| formula | symmetry | case | method | remark | equilibrium activation energy for diffusion by the vacancy mechanism, relative to its most stable site [eV] |
|---|---|---|---|---|---|
| Ir | Fm-3m | Ti solute | r²SCAN | this method missed its lab check on differences between solutes; this route is in doubt | 4.42 |
| Ru | P6₃/mmc | Al solute | r²SCAN | this method missed its lab check on differences between solutes | 4.71 |
| Rh | Fm-3m | Ir solute | optB86b-vdW on r2SCAN geometries | the same calculation in r2SCAN missed its lab check on differences between solutes | 4.28 |
| Ta | Im-3m | Ru solute | optB86b-vdW on r2SCAN geometries | the same calculation in r2SCAN missed its lab check on differences between solutes | 4.75 |
| Ti | P63/mmc | dissolved Mo | r²SCAN | this method missed its lab check on differences between solutes; this route is in doubt | 2.58 |
| Zr | P6₃/mmc | Al solute | optB86b-vdW on r2SCAN geometries | the same calculation in r2SCAN missed its lab check on differences between solutes | 3.19 |
| Mo | Im-3m | dissolved Na | RPBE on r2SCAN geometries | the same calculation in r2SCAN missed its lab check on differences between solutes | 3.71 |
| Hf | P6₃/mmc | Cu solute | RPBE on r2SCAN geometries | the same calculation in r2SCAN missed its lab check on differences between solutes | 2.87 |
| W | Im-3m | Li solute | optB86b-vdW on r2SCAN geometries | the same calculation in r2SCAN missed its lab check on differences between solutes | 5.03 |
| Re | P6₃/mmc | Si solute | PBEsol on r2SCAN geometries | the same calculation in r2SCAN missed its lab check on differences between solutes | 4.75 |
| Cu | Fm-3m | Ag solute | r²SCAN | this method missed its lab check on differences between solutes | 1.80 |
| Os | P6₃/mmc | W solute | PBEsol on r2SCAN geometries | the same calculation in r2SCAN missed its lab check on differences between solutes | 6.74 |